DFT results

When orthorhombic SiH3I (space group Pmn21) (at 1.5 gigapascals) is calculated with rVV10 (remark: without LO-TO splitting), the highest-frequency Γ mode without LO–TO splitting is 2209 1/cm.

We ran PET-MAD-S 1.6 (machine-learned potential) on monoclinic BaGeAs2O8 (space group C2/m) and found that its volume is 14 A^3/atom.

We ran MS1 on monoclinic InAlS2 (space group Cm) (remark: doubtful: it includes the strain energy of another functional's geometry) and found that its formation enthalpy is -0.9 eV atom⁻¹.

We ran MACE-MPA-0 (machine-learned potential) on rhombohedral CaGa2TiO6 (space group R3) and found that its incompressibility is 154 GPa.

When Ga6AlSb7 (space group R3m) is calculated with r2SCAN, the volume is 29 A^3/atom.

When monoclinic TiNbSe4 (space group P2/m) is calculated with rVV10 (remark: without LO-TO splitting), the highest-frequency Γ mode without LO–TO splitting is 288 1/cm.

We ran PBEsol on rhombohedral Nb2AlC (space group R3m) and found that its density of states within about 0.2 eV of the Fermi energy is 0.386 states/eV per atom and its average Fermi velocity is 4.910 10⁵ m/s.

We ran HISS on monoclinic Cu2ZnGeTe3S (space group Cm) and found that its hole effective mass (harmonic mean over directions) is 0.269 m_e.